Calculated properties

DFT-r2SCAN run on YCoIr₂Ga₄ (R3̄m) finished: electrons per atom (filled shells, Y 4d) = 2.1, band centre from the Fermi level (filled shells, Y 4d) = -2.40 eV, electrons per atom (filled shells, Co 3d) = 7.9, band centre from the Fermi level (filled shells, Co 3d) = -2.10 eV, electrons per atom (filled shells, Ir 5d) = 8.1, band centre from the Fermi level (filled shells, Ir 5d) = -3.05 eV
DFT-r2SCAN run on SrPd2 (P63/mmc) finished: electrons per atom (filled shells, Pd 4d) = 9.5, band centre from the Fermi level (filled shells, Pd 4d) = -2.59 eV
DFT-r2SCAN run on Ag₂HfAs₂O₆ (C2/m) finished: electrons per atom (filled shells, Ag 4d) = 9.8, band centre from the valence band top (filled shells, Ag 4d) = -3.18 eV, electrons per atom (filled shells, Hf 5d) = 1.7, band centre from the valence band top (filled shells, Hf 5d) = -4.33 eV, electrons per atom (filled shells, As 4s) = 1.0, band centre from the valence band top (filled shells, As 4s) = -8.44 eV
r2SCAN+U+rVV10 run on Ti2I2BrCl (Pmn21) finished: electrons per atom (filled shells, Cl 3p) = 5.5, band centre from the valence band top (filled shells, Cl 3p) = -4.50 eV
r2SCAN+rVV10 run on C₄H₆F₄O₂ (P2₁/c) finished: electrons per atom (filled shells, C 2p) = 2.3, band centre from the valence band top (filled shells, C 2p) = -5.32 eV, electrons per atom (filled shells, H 1s) = 0.6, band centre from the valence band top (filled shells, H 1s) = -4.81 eV, electrons per atom (filled shells, O 2p) = 4.7, band centre from the valence band top (filled shells, O 2p) = -3.00 eV
DFT-r2SCAN run on Sr₅Ru₄O₁₅ (P3̄c1) finished: electrons per atom (filled shells, Ru 4d) = 5.6, band centre from the valence band top (filled shells, Ru 4d) = -4.61 eV, electrons per atom (filled shells, O 2p) = 5.0, band centre from the valence band top (filled shells, O 2p) = -3.35 eV
DFT-r2SCAN run on TiPtAl (P6̄2m) finished: electrons per atom (filled shells, Ti 3d) = 2.8, band centre from the Fermi level (filled shells, Ti 3d) = -2.36 eV, electrons per atom (filled shells, Pt 5d) = 8.9, band centre from the Fermi level (filled shells, Pt 5d) = -4.58 eV, electrons per atom (filled shells, Al 3p) = 2.5, band centre from the Fermi level (filled shells, Al 3p) = -3.69 eV
DFT-r2SCAN run on Ti₅Ta₂Rh (Fmm2) finished: electrons per atom (filled shells, Ti 3d) = 2.9, band centre from the Fermi level (filled shells, Ti 3d) = -1.42 eV, electrons per atom (filled shells, Ta 5d) = 4.3, band centre from the Fermi level (filled shells, Ta 5d) = -1.60 eV, electrons per atom (filled shells, Rh 4d) = 8.2, band centre from the Fermi level (filled shells, Rh 4d) = -2.91 eV
r2SCAN+rVV10 run on TlPuGeS₃ (P2₁/m) finished: electrons per atom (filled shells, Tl 6s) = 1.9, band centre from the valence band top (filled shells, Tl 6s) = -5.21 eV, electrons per atom (filled shells, Tl 6p) = 0.9, electrons per atom (filled shells, Pu 6d) = 2.0, electrons per atom (filled shells, Pu 5f) = 5.3, band centre from the valence band top (filled shells, Pu 5f) = -0.68 eV
DFT-r2SCAN run on Sr₁₀Si₆F (I4̄2m) finished: electrons per atom (filled shells, Si 3p) = 4.1, band centre from the Fermi level (filled shells, Si 3p) = -1.21 eV, electrons per atom (filled shells, F 2p) = 5.8, band centre from the Fermi level (filled shells, F 2p) = -6.91 eV
DFT-r2SCAN run on Y₁₀PdAl₃ (P6₃/mmc) finished: electrons per atom (filled shells, Y 4d) = 2.0, band centre from the Fermi level (filled shells, Y 4d) = -1.26 eV, electrons per atom (filled shells, Pd 4d) = 9.2, band centre from the Fermi level (filled shells, Pd 4d) = -3.90 eV, electrons per atom (filled shells, Al 3p) = 2.5, band centre from the Fermi level (filled shells, Al 3p) = -1.73 eV
DFT-r2SCAN run on Rh₃PtGe₄ (Pm) finished: electrons per atom (filled shells, Rh 4d) = 8.4, band centre from the Fermi level (filled shells, Rh 4d) = -2.75 eV, electrons per atom (filled shells, Pt 5d) = 8.9, band centre from the Fermi level (filled shells, Pt 5d) = -3.92 eV, electrons per atom (filled shells, Ge 4s) = 1.4, band centre from the Fermi level (filled shells, Ge 4s) = -9.05 eV